DFT results

formula, system, method, remark, energy change on segregation from the lowest-energy site in bulk Cu (negative if energetically favourable) [eV]
In diffusion along the coincidence-site-lattice interface between Cu(111) and N-terminated WC-structured TaN(0001), "matched at 4:3 surface cells, rotated by 30°, TaN strained by -0.6% and -0.6%", RPBE, the same calculation in r2SCAN missed its lab check; an idealized interface, -0.10
"Ag GB diffusion, Σ5 (001) twist boundary in fcc Cu", -, r2SCAN, this method missed its lab check, -0.52
Co diffusion along the coincidence interface of Cu(111) with Ta-terminated trigonal Ta2N(0001), "matched at 13:9 surface cells, rotated by 13.9°, Ta2N strained by -1.2% and -1.2%", PBEsol, the same calculation in r2SCAN missed its lab check; an idealized interface, -0.43
Si diffusion along the coincidence interface of Cu(111) with Ru(0001), "matched at 13:12 surface cells, rotated by 16.1°, Ru strained by -2.7% and -2.7%", RPBE, the same calculation in r2SCAN missed its lab check; an idealized interface, -0.50